DFT results

r2SCAN gives the (101) surface of Ti3PdNi2 (P4/mmm) (10.8 Å film) a density of states within about 0.2 eV of the Fermi level of 1.039 states/eV per atom.

r2SCAN predicts that Y3Ni2AuIn3 (P31m) has a density of states within about 0.4 eV of the Fermi level of 0.568 states/eV per atom.

PBEsol gives Lu substituting for Gd in GdCd2 (P6/mmm) (8.33% Lu) a density of states within about 0.4 eV of the Fermi level of 1.324 states/eV per atom, a spin polarisation near the Fermi level of -43.60 %, a net spin moment of the cell of 81.59 μB and a largest spin moment on one atom of 7.225 μB.

LDA gives a Ru atom occupying a Rh lattice site (Ru_Rh) in RhCo3Al4 (P4/mmm) (1 in 4) (remark: doubtful: it includes the strain energy of another functional's geometry) a substitution energy of 0.8 eV.

HSE06 predicts that Ca3MgIn4 (P4/mmm) has a calculated band gap of 0.0 eV.

HSE06 predicts that a P atom occupying a B lattice site (P_B) in Mg2Ir5B2Ge (P4/mbm) (1 in 8) has a density of states within about 0.4 eV of the Fermi level of 0.135 states/eV per atom.

PBEsol predicts that a (11-20)-oriented HgZn4S3Te2 surface (R3m) (4.1 Å film) has an ionization energy of 5.7 eV.

BEEF-vdW predicts that a Zn atom occupying a Sb lattice site (Zn_Sb) (site 1 of 3) in BiSb3S6 (P21/m) (1 in 12) (remark: doubtful: it includes the strain energy of another functional's geometry) has a substitution energy of -0.1 eV.

r2SCAN predicts that alpha-boron (R-3m) has a calculated smallest direct gap of 2.041 eV. Measurements on B (amorphous) find a smallest direct gap of 2.08 eV (298 K, onset of direct absorption, tentative assignment, 0.37 um film, optical absorption).

PBEsol gives In6Ga2PNAs6 (P1) an energy of mixing from In3GaNAs3 and In3GaPAs3 in the Cm structure of 6.354 meV/atom.

r2SCAN gives a (100)-oriented In2GaAlTe4 surface (I-42m) (16.6 Å film) (remark: doubtful: the cells may differ in a second way, such as a distortion that only some of them made, so their differences needn't come from the stated change) a calculated smallest direct gap of 0.644 eV.

PBEsol gives a (100)-oriented In2GaTe3 surface (I4/mmm) (4.3 Å film) a surface energy of 0.3 J/m².

rVV10 predicts that a Nb atom occupying a Mo lattice site (Nb_Mo) in Ti2WMoTe8 (Pmm2) (1 in 4) has a density of states within about 0.4 eV of the Fermi level of 0.764 states/eV per atom.

HSE06 predicts that an Ag atom occupying a Mg lattice site (Ag_Mg) in CaMgGa2 (P4/mmm) (1 in 8) has a density of states within about 0.4 eV of the Fermi level of 0.279 states/eV per atom.

PBEsol+DMFT gives LuCo2Ge2 (I4/mmm) a largest lasting moment of a d shell in the paramagnet of 0.178 μB, a largest instantaneous moment of a d shell of 1.401 μB and a mass enhancement of the quasiparticles of 1.325.

mBEEF predicts that a (110)-oriented HfTi3Si4 surface (Pmc21) (8.3 Å film) has a work function of 3.8 eV.

rSCAN gives ScNbSi (P4/nmm) a density of states within about 0.4 eV of the Fermi level of 0.730 states/eV per atom.

HSE06 gives the neutral F self-interstitial (F_i) in ZnNbF6 (P312) (24-atom cell) (remark: doubtful: the run may have ended in a false, metastable or unconverged electronic or spin state) a density of states within about 0.4 eV of the Fermi level of 0.291 states/eV per atom.

r2SCAN+rVV10 predicts that a Cd atom occupying a Sb lattice site (Cd_Sb) (site 3 of 3) in BiSb3Se6 (Cm) (1 in 9) has a lattice constant a of 6.992 Å, a lattice constant b of 4.052 Å, a lattice constant c of 19.36 Å, a mean distance from the doped site to its 6 nearest neighbours of 2.876 Å and a change in volume per atom of -1.667 %.

WC gives a (010)-oriented Mg5CdS6 surface (C2/m) (5.5 Å film) (remark: doubtful: it includes the strain energy of another functional's geometry) a surface energy of 1.2 J/m².

r2SCAN predicts that a (100)-oriented CdSnO2 surface (P21/m) (11.9 Å film) has a mean distance to the nearest neighbour of 2.116 Å, a distance between the film's outermost nuclei of 11.65 Å and a shortest distance between two atoms of 1.993 Å.

r2SCAN predicts that a (11-20)-oriented LaYZn2In2 surface (P-3m1) (4.6 Å film) has a work function of 3.8 eV.

PBEsol gives a neutral Sn vacancy (V_Sn) in Fe6AlSn (P4/mmm) (32-atom cell, from the pure elements) a formation energy of 2.0 eV.

PBEsol gives the (110) surface of MnCo2Ga8 (Cmmm) (12.8 Å film) a density of states within about 0.2 eV of the Fermi level of 0.605 states/eV per atom, a spin polarisation near the Fermi level of -19.91 % and a largest spin moment on one atom of 1.620 μB.